Simulation summary

| crystal | symmetry | case | functional | computed highest occupied to lowest unoccupied eigenvalue gap [eV] |
|---|---|---|---|---|
| Mo4S6TeSe | Cm | S_Mo (q = 0) center (site 4 of 4), 24-atom simulation cell | rVV10 | 0.083 |
| Al2NP | R3m | H_i (q = 0) center, 28-atom simulation cell | vdW-DF-C09 | 0.000 |
| LiF2H | R-3m | neutral F vacancy, under -2% of biaxial strain in the (0001) plane (on the ordered crystal's own axes), 32-atom cell | r²SCAN+D3(BJ) | 3.228 |
| Ge2SbAsTe5 | P3m1 | Sb_As (q = 0) center, 36-atom simulation cell | rev-vdW-DF2 | 0.135 |